Computed values

With HSE06, we obtain for Ba₂MgAsP (space group Cmc2₁, #36) a calculated min. direct gap of 1.82 eV.
With Meep, on r2SCAN with the gap of HSE06, we obtain for ZrTaNbON₄ (space group Cmc2₁, #36) (gap: HSE06, wavelength: 248, period: 100, width: 30, height: 150) an extinction ratio of the wire-grid polariser at a wavelength of 248 nm of 46.4 dB and an optical transmission through the wire-grid polarizer (WGP) at 248 nm of 38 %.
With r²SCAN, we obtain for ScVCoB₆ (space group P2/m, #10) a bulk modulus K of 253 GPa.
Calculations on Ni₄O₃(O₂) (space group R-3m, #166) with r2SCAN+U yield a mass per unit volume of 6.28 g/cm^3.
With r2SCAN+rVV10, without spin-orbit coupling, averaged at 300 K, over all directions, we obtain for ScInS₂ (space group R-3m, #166) an avg. m_h* of 0.30 m0.
With r²SCAN, we obtain for ZnGa₂SiN₄ (112) (space group I-4, #82) (remark: may be polar) a surface energy of 2.6 J/m2.
Calculations on Ca₂Si (11-21) (space group P6₃/mmc, #194) with r2SCAN+rVV10 yield a surface energy of 0.2 J/m2.
Calculations on the (111) surface of CsHgAlSe3 (space group C2/c) with r²SCAN yield an ionization energy of 4.2 eV.
Calculations on NaFeS₂ (110) (space group C2/c, #15) with r²SCAN yield a surface energy of 0.2 J/m2.
Calculations on InGeS (space group P-3m1, #164) (carriers: holes) with a thermal average over PBEsol's bands (fitted to HSE06's, with spin-orbit coupling) yield a hole transport effective mass m*_σ from HSE06 bands of 0.257 m0.
With r²SCAN, we obtain for CuPt₃BS₅ (151) (space group P222₁, #17) (remark: may be polar) a surface energy of 0.9 J/m2.
With r²SCAN, we obtain for Ta5Nb3O12 (space group P1) a r2SCAN-BTE κ_l ∥ a at 300 K of 12.97 W m⁻¹ K⁻¹, a κ_L along b at 300 K (r2SCAN, phonon BTE) of 13.14 W m⁻¹ K⁻¹, a c-axis lattice thermal conductivity at 300 K from the Boltzmann transport equation with r2SCAN of 14.21 W m⁻¹ K⁻¹, a phonon mean free path at 50% cumulative lattice thermal conductivity at 300 K (BTE, r2SCAN) of 149.1 nm, an average lattice thermal conductivity κ_L at 300 K without isotope scattering (Boltzmann transport equation, r2SCAN) of 13.37 W m⁻¹ K⁻¹ and a four-phonon contribution to the total scattering rate of heat-carrying phonons at 300 K (BTE, r2SCAN) of 1.6 %.
With r2SCAN+rVV10, we obtain for AgGaAl₂ (10-17) (space group R-3m, #166) an electron work function of 4.4 eV.
With HSE06, we obtain for LaMg₅Sb₉Se₉S₁₁ (space group Cm, #8) a calculated energy band gap of 2.0 eV.
Calculations on CuAlS₂ (space group Pna2₁, #33) (carriers: electrons) with PBEsol, with HSE06's band energies yield an electron mobility along the highest-mobility axis (full matrix elements) of 680 cm2/V·s, an electron weighted mobility μ_w (mobility × DOS mass^(3/2)) of 72 cm2/V·s, an electron momentum relaxation time of 87 fs, a magnitude of the Seebeck coefficient at an electron concentration of 10¹⁸ cm⁻³ in that model of 260 uV/K, a share of electron resistivity from LA and TA phonon scattering (nearest 5%) of 5 % and an electron density-of-states effective mass (HSE06) of 0.24 m0.
Calculations on Y₂AlGe₂ (space group Immm, #71) with r²SCAN yield an atomic volume of 21 Å³/atom.
With r²SCAN, we obtain for MnPtAs (space group F-43m, #216) an E_form of -0.5 eV per atom.
Calculations on Gd2AlSbO7 (space group Imma) with r²SCAN yield a maximum atomic magnetic moment μ_max of 6.83 μB, a volume magnetization μ_0M of 0.00 T and a min(E_non-FM) − E_FM of -3 meV per magnetic atom.
With vdW-DF-cx, we obtain for Li3BC2 (space group Cm) an E_form of -0.2 eV per atom.
Calculations on Ti₄SiN₃ (space group R-3m, #166) with anisotropic Eliashberg theory in r2SCAN yield a Tc within anisotropic Migdal-Eliashberg theory at the r2SCAN level of 3.9 K.
With G0W0 from r2SCAN, we obtain for Ba₃P (space group P6₃/mcm, #193) (start: r²SCAN) a G0W0 electron lifetime at 2 eV of 1.5 fs, an electron λ_inel (2 eV, G₀W₀) of 0.4 nm, a G0W0 hole lifetime at 2 eV of 4.9 fs, an inelastic scattering length of holes at 2 eV in the G0W0 approximation of 0.6 nm and an electron λ_inel (5 eV, G₀W₀) of 0.3 nm.
With the Boltzmann equation for a metal (r2SCAN, scaled by Ziman's formula, with PBEsol's spin-orbit correction), we obtain for Hf₃SnN (space group Cmcm, #63) (spin-orbit: if heavy) a Ziman resistivity ρ_e-ph at T = 77 K (r²SCAN plus SOC correction, if any) of 10.86 μΩ·cm.
Calculations on K5Au(CN)4 (space group R3m) with HSE06 yield a calculated energy band gap of 3.0 eV.
Calculations on GeAsTe (space group Pnna, #52) with HSE06+D3 yield a calculated min. direct gap of 1.09 eV, a mass per unit volume of 5.65 g/cm^3 and an energy above the convex hull of competing phases of 44 meV per atom.
Calculations on HgCdAs2P2 (space group C222) with r2SCAN+rVV10 with the gap of HSE06, with independent particles yield an optical constant k of the film at 365 nm of 2.61 and a Re(ñ) of the film at 365 nm of 3.75.
With r2SCAN+U, we obtain for Na₁₄Cu₇Ti₅Sn₂O₂₈ (space group C2/m, #12) a bulk modulus K of 110 GPa.
Calculations on wurtzite CdSe (space group P63mc) with HSEsol yield a calculated min. direct gap of 1.48 eV, a calculated band gap with SOC of 1.34 eV, a mass per unit volume of 5.68 g/cm^3 and an energy above the convex hull of competing phases of -396 meV per atom. In experiments on it, the band gap is 1.8 eV (hexagonal), the band gap is 1.74 eV (hexagonal) and the density is 5.66 g/cm³.
With r²SCAN, we obtain for BaCaGa₄ (space group P6/mmm, #191) an atomic volume of 26 Å³/atom.
With r2SCAN+rVV10, from the optical spectrum, we obtain for LuSc₂Se₆ (space group P-3m1, #164) an intraband plasma frequency of 1.79 eV.
With r²SCAN, we obtain for In₁₁S₁₆ (space group P-4m2, #115) a total magnetic moment per atom of 0.0 μB per atom.
With HSE06+D3, we obtain for RbNaSnSbBr (space group R3m, #160) an atomic volume of 32 Å³/atom.
With HSE06, we obtain for Be4SiO6 (space group C222) a calculated min. direct gap of 8.53 eV.